DFT results

P5Te (C2/m) was studied in r2SCAN+rVV10, where its computed excess of a free layer's least direct gap over its band gap equals 0.32 eV, its depth of a free layer's highest filled level below the vacuum's equals 4.79 eV, its step in the vacuum level across a free layer equals 0.00 eV, its computed excess of a free layer's band gap over the crystal's equals 0.71 eV and its net moment of a free layer equals 0 μB per nm².